Computed values

Crystal; Case; Theory; Remark; Site-averaged ²H NMR quadrupolar coupling magnitude C_Q (24 sites) [MHz]; Unsigned quadrupolar coupling C_Q of the ²H nucleus, lowest value among 24 sites [MHz]; Largest ²H NMR quadrupolar coupling magnitude C_Q in a set of 24 sites [MHz]; 1σ dispersion in the magnitude of C_Q (e²qQ/h) for ²H over 24 sites [MHz]
amorphous phase of In-Ga-Zn-O with 4:2:3 cation stoichiometry; "hydroxyl's H at interstitial H (charge -1; with two electrons trapped on metals)"; LAK on r2SCAN geometries; "such values missed their lab check, which had only other elements; a learned potential made the glass; most sites may ionize in a larger cell; some sites include a lasting rearrangement of the glass; most sites are probably less stable than at charge +1"; 0.229; 0.111; 0.291; 0.051